Q: What does VASP (PBEsol with hybrid band edges) give for ZnTe with 3% MgTe, doped with 10^18.3 cm⁻³ Li, grown at 1000 °C with anion share 0.55 and 10^0 bar of hydrogen, annealed at 450 °C?
A: The supersaturation of the dopant is -0.582 eV.

Task: estimate the HSE06 defect and phase energies in mass-action equilibrium result for GaSe:Cd ([Cd] = 10^17.23 cm⁻³, growth temperature 700 °C, anion share 1).
Answer: supersaturation of the dopant 0.271 eV